Calculated properties

Hf0.25Zr0.75O2 + 6.25 at.% Ti (cation basis), orthorhombic Pbca, antipolar, unstressed, disorder represented by a single Zr23Hf7Ti2O64 quasirandom cell by r2SCAN+rVV10 → Ti effective coordination number 6.4, mean interatomic distance from Ti to its bonded neighbors 2.043 Å, Zr effective coordination number 6.8, mean interatomic distance from Zr to its bonded neighbors 2.146 Å, Hf effective coordination number 6.9, mean interatomic distance from Hf to its bonded neighbors 2.135 Å
polar orthorhombic (Pca21) ZrO2 with Ti on 12.5% of the cation sites, clamped to the polar phase's (001) plane at -2% biaxial strain, in its own lowest orientation, one quasi-random Zr28Ti4O64 cell by r2SCAN+rVV10 → Ti effective coordination number 5.7, mean interatomic distance from Ti to its bonded neighbors 1.996 Å, Zr effective coordination number 6.6, mean interatomic distance from Zr to its bonded neighbors 2.139 Å, O effective coordination number 3.3, mean interatomic distance from O to its bonded neighbors 2.115 Å